First-principles data

Y5PdIn4 [P4/mmm], (110)-oriented surface, 5.0 Å film | DFT (LDA) (remark: doubtful: it includes the strain energy of another functional's geometry) | E_surf: 1.18 J/m^2
Nb2IrPdSi2 [Pmc21], (010) surface, 14.6 Å film | DFT (LDA) (remark: doubtful: it includes the strain energy of another functional's geometry) | E_surf: 3.22 J/m^2
KRhTe2 [R3m], (11-20)-oriented surface, 6.1 Å film | DFT-PBEsol | E_surf: 0.58 J/m^2
InAlAsSb [Pmn2_1], (110)-oriented surface, 3.7 Å film | optB86b-vdW (remark: doubtful: it includes the strain energy of another functional's geometry) | E_surf: 0.53 J/m^2
Pd5Sn2 [Ibam], (110)-oriented surface, 11.5 Å film | DFT-PBEsol | E_surf: 1.21 J/m^2
strontium disulfide [C2/c], (010)-oriented surface, 9.0 Å film | DFT-HSE06 | E_surf: 0.69 J/m^2
Fe2Co2Ni [R3m], (11-20) surface, 7.4 Å film | HSE12s (remark: doubtful: it includes the strain energy of another functional's geometry) | E_surf: 1.44 J/m^2
Co3Si [Pmmn], (100)-oriented surface, 5.9 Å film | r2SCAN+rVV10 | E_surf: 2.13 J/m^2
Li2BaSrSb2 [P-3m1], (11-20) surface, 4.8 Å film | HISS (remark: doubtful: it includes the strain energy of another functional's geometry) | E_surf: 0.57 J/m^2
Ni3ZnAl2 [P4/mmm], (110)-oriented surface, 6.1 Å film | DFT-r2SCAN | E_surf: 1.73 J/m^2
Ti6Al2O [P-3m1], (0001)-oriented surface, 9.3 Å film | DFT (LDA) (remark: doubtful: it includes the strain energy of another functional's geometry) | E_surf: 2.46 J/m^2
Ca3Mg4Y2 [P-3m1], (10-11) surface, 12.9 Å film | r2SCAN+SOC (remark: doubtful: it includes the strain energy of another functional's geometry) | E_surf: 0.81 J/m^2
MoZnInF6 [P312], (11-20) surface, 5.5 Å film | MACE-MPA-0 (machine-learned potential) | E_surf: 0.48 J/m^2
Ag2AuIn [P3m1], (11-20)-oriented surface, 4.5 Å film | PET-OMAD-S (machine-learned potential) | E_surf: 0.87 J/m^2
Pd5Au2Sb [I4/mmm], (100) surface, 10.2 Å film | DFT-PBEsol | E_surf: 1.50 J/m^2
La2ZnPtO6 [R-3], (11-20) surface, 5.7 Å film | WC (remark: doubtful: it includes the strain energy of another functional's geometry) | E_surf: 1.41 J/m^2
Mo2Sb3 [C2/m], (100) surface, 5.9 Å film | DFT-HSE06 (remark: doubtful: it includes the strain energy of another functional's geometry) | E_surf: 0.68 J/m^2
LaIrSbO [P4/nmm], (100) surface, 12.6 Å film | DFT-PBEsol | E_surf: 1.11 J/m^2
MgCdSSe [Pm], (010)-oriented surface, 18.7 Å film | DFT-r2SCAN | E_surf: 0.50 J/m^2
Ca2MgPt2 [Immm], (100)-oriented surface, 4.3 Å film | r2SCAN+rVV10+SOC (remark: doubtful: it includes the strain energy of another functional's geometry) | E_surf: 1.10 J/m^2
HfAu5 [Cmmm], (010)-oriented surface, 6.0 Å film | SevenNet-l3i5 (machine-learned potential) (remark: doubtful) | E_surf: 0.78 J/m^2
Hf2TlC [P63/mmc], (10-10) surface, 14.3 Å film | DFT-PBEsol | E_surf: 2.50 J/m^2
NbPtPd4 [Cmmm], (100) surface, 5.9 Å film | DFT-HSE06 (remark: doubtful: it includes the strain energy of another functional's geometry) | E_surf: 1.97 J/m^2
aluminium monoxycarbide [I-42d], (110)-oriented surface, 6.2 Å film | SevenNet-l3i5+D3(BJ) (machine-learned potential) | E_surf: 2.09 J/m^2
MgRhSb [F-43m], (110)-oriented surface, 6.6 Å film | DFT-r2SCAN | E_surf: 1.03 J/m^2
NaCa3Bi2H [Immm], (100)-oriented surface, 11.5 Å film | DFT (LDA) (remark: doubtful: it includes the strain energy of another functional's geometry) | E_surf: 1.03 J/m^2
LaAu [Pnma], (001)-oriented surface, 8.9 Å film | PET-MAD-S 1.6 (machine-learned potential) | E_surf: 1.06 J/m^2
Rh5NiIn6 [P2/m], (001)-oriented surface, 13.7 Å film | DFT-PBEsol | E_surf: 1.22 J/m^2
BaCaZnIn [F-43m], (110)-oriented surface, 8.3 Å film | DFT-PBEsol | E_surf: 0.58 J/m^2
InAl4PAs4 [Cm], (010) surface, 6.1 Å film | DFT-PBEsol | E_surf: 0.82 J/m^2
HfCo6Ga5 [Cmmm], (010)-oriented surface, 12.2 Å film | DFT-PBEsol | E_surf: 1.69 J/m^2
Ca4Ga2N [I4_1/amd], (110)-oriented surface, 8.4 Å film | DFT-PBEsol | E_surf: 0.90 J/m^2